DFT results

Calculations on the band of the O-H stretch of weakly hydrogen-bonded OH bonded to two Hf (the lower in wavenumber of 2 such; one mode per cell) at the reacting site after the step O-H* + (O)2HfCl2* → (O)3HfCl* + HCl (earlier: HfCl4 binds at O-H and loses Cl as HCl, then the grafted group loses Cl as HCl to another O-H; one surface proton had also moved) on hydroxylated (001) face of monoclinic-phase HfO2 with bridge-bonded OH at an areal density of 7.6 nm⁻² (1.1 nm² cell) with PBEsol (remark: the product may have lower forms) yield an average interatomic distance in the bonds that stretch of 0.986 Å.